DFT results

With PET-OMAD-S (machine-learned potential), we obtain for gamma-MoC (remark: without LO-TO splitting) a highest zone-center phonon of 590 cm⁻¹.
With HSE06 hybrid DFT, we obtain for CuBa2O2Br [R-3m, no. 166] (on the lattice of Ba2CuO2Cl) a calculated smallest direct gap of 3.786 eV.